At the DFT-HSE06 level, P incorporated on the C sublattice (PC) (site 2 of 4) in C7 Nb4 Ta3 [R3̄m] (14.3% P doping) shows a density of states within about 0.4 eV of the Fermi energy of 0.301 states/eV per atom.

According to DFT-HSE06, a neutral Zn-on-Si antisite in Nb4ZnSi [P4/mcc] (24-atom cell) has a density of states within about 0.4 eV of the Fermi energy of 0.521 states/eV per atom.

At the optB88-vdW level, Ta substituting for Ti in TiPdGe [P31m] (1 in 9) shows a density of states within about 0.4 eV of the Fermi energy of 0.630 states/eV per atom.

At the DFT-PBEsol level, a neutral N vacancy (site 5 of 6) in Ga2B5N6As [Cm] (42-atom cell) shows a density of states within about 0.4 eV of the Fermi energy of 0.084 states/eV per atom.

At the DFT-PBEsol level, Ag incorporated on the Mg sublattice (AgMg) (next to 3 In, 3 Ir, 4 Mg and 1 Ni) in In2 Ir1 Mg4 Ni1 [P6̄m2] (substituted fraction x = 1/16) shows a density of states within about 0.4 eV of the Fermi energy of 0.462 states/eV per atom.

At the DFT (LDA) level, Cu1 Ga1 Mg6 O8 [P4/mmm] shows a density of states within about 0.4 eV of the Fermi energy of 0.047 states/eV per atom.

According to DFT-PBEsol, Pd incorporated on the Ru sublattice (Pd_Ru) in Ru1 V2 [I4/mmm] (substituted fraction x = 1/9) has a density of states within about 0.4 eV of the Fermi energy of 0.921 states/eV per atom.

According to MS0, a neutral vacancy on the Au sublattice (VAu) in Au1 Si2 Sr1 Zn1 [I4̄m2] (25-atom host supercell) has a density of states within about 0.4 eV of the Fermi energy of 0.241 states/eV per atom.

According to DFT-HSE06, CuAl2-type Ta₂Ni has a density of states within about 0.4 eV of the Fermi energy of 0.676 states/eV per atom.

At the HISS level, Ni1 Pt4 Si3 Sr2 [P4̄m2] shows a density of states within about 0.4 eV of the Fermi energy of 0.436 states/eV per atom.

At the DFT-PBEsol level, In1 Nb3 [Pm3̄n] shows a density of states within about 0.4 eV of the Fermi energy of 1.325 states/eV per atom.

At the r2SCAN+SOC level, Mg substituting for Sn in BaNi2SnSb [P4/nmm] (25% Mg) shows a density of states within about 0.4 eV of the Fermi energy of 0.743 states/eV per atom.

According to rMS-RPBEl, P incorporated on the Se sublattice (PSe) (site 1 of 5) in Se5 Ta1 Te3 W3 [P3m1] (substituted fraction x = 1/15) has a density of states within about 0.4 eV of the Fermi energy of 0.348 states/eV per atom.

At the r2SCAN+D3(BJ)-ATM level, neutral antisite Rh on the vanadium sublattice (Rh_V) in Al1 Rh9 V2 [P4/mmm] (48-atom host supercell) shows a density of states within about 0.4 eV of the Fermi energy of 0.805 states/eV per atom.

According to DFT-r2SCAN, Ag6 Bi1 Mg1 [P6̄m2] has a density of states within about 0.4 eV of the Fermi energy of 0.305 states/eV per atom.

At the DFT (LDA) level, Ge1 Hg3 Ni4 [Fmmm] shows a density of states within about 0.4 eV of the Fermi energy of 0.622 states/eV per atom.